First-principles data

We ran HSE06 ΔSCF on r2SCAN geometries on an O atom (neighbours Zn at 1.90 Å (which has 4 O), Zn at 2.00 Å (4 O), Zn at 2.02 Å (5 O), Zn at 2.10 Å (4 O); 2.6 Å from the defect) at interstitial H (charge -1; as H on metal; nearest metals Zn at 1.7 Å, Zn at 1.7 Å, Zn at 2.4 Å, Zn at 2.5 Å and Zn at 3.0 Å) in amorphous InGaZnO₄ quenched at 270 K/ps (remark: not checked against measurements; a learned potential made the glass; usually not the lowest form at this charge; without the cell's charged background, about 0.2 eV higher per unit of positive charge) and found that its oxygen 1s core-level binding energy minus its mean value in the film without defects is -1.07 eV.
We ran HSE06 ΔSCF on r2SCAN+rVV10 geometries on an O atom (bonded to C and Si of the surface) of reacted atomic O (turned into CH3O (with CH3 from the slab, on Si)) on (101) surface of α-cristobalite SiO₂ with Si-CH₃ groups at a coverage of 4.9 nm⁻² (θ = 0.61 nm⁻²) (remark: not checked against measurements; other products may be lower) and found that its O 1s BE shift from O with 2 bonded H neighbors in H₂O vapor is -2.64 eV.